rhombohedral Nb5Al2C3 in No. 166 was studied in GGA-PBEsol, where its volume per atom equals 13.7 Å3/atom. orthorhombic SrMn4O9 in No. 59 was studied in PBE+U, where its maximum site-projected spin moment equals 3.220 μ_B. Cd4S2SeTe in P3m1 was studied in r²SCAN, where its calculated bandgap energy equals 0.34 eV. Within MACE-MPA-0 (machine-learned potential), orthorhombic SiGe in No. 44 is found to have a volume per atom of 22.9 Å3/atom. CuAl3 in R-3m was studied in GGA-PBEsol, where its volume per atom equals 14.8 Å3/atom. cubic iron platinum in No. 221 was studied in GGA-PBEsol (remark: not the ground state), where its electronic density of states near the Fermi level (within about 0.2 eV) equals 1.405 states/eV per atom, its mean Fermi speed equals 3.158 10⁵ m/s, its spin polarisation of the electronic states near the Fermi level equals -81.04 % and its maximum site-projected spin moment equals 2.938 μ_B. In the lab, FePt (CuAuI type, P4/mmm) shows an ordered moment of 2.8 μB (for Fe, 300 K, atomically ordered). IrPtNiAl3 in P4mm was studied in LDA, where its electronic density of states near the Fermi level (within about 0.2 eV) equals 0.307 states/eV per atom. cubic titanium(IV) oxide in No. 227 (ε_biax = +1.2% in the (001) plane) was studied in LAK, where its calculated bandgap energy equals 3.73 eV. As measured, unstrained TiO2 (anatase, I41/amd) has a band gap of 3.2 eV. Within r²SCAN, a 2D form of HfSSe (uniaxially strained by +3.2% along a shortest lattice vector, transverse dimensions unchanged) (remark: doubtful) is found to have an electron effective mass m* of 0.41 m₀. Within r²SCAN+rVV10, cubic KLaHfTiO6 in No. 216 (under 9 GPa pressure) (remark: doubtful) is found to have a directionally averaged hole effective mass (harmonic mean) of 1.262 m₀. Al2NP in P3m1 was studied in GGA-PBEsol, where its lattice parameter along the a axis equals 3.458 Å, its c-axis lattice parameter equals 5.773 Å, its theoretical density equals 2.749 g/cm^3 and its mean nearest-neighbour distance equals 2.025 Å. Within LDA, orthorhombic RbVFeO6 in No. 74 is found to have a maximum site-projected spin moment of 1.632 μ_B.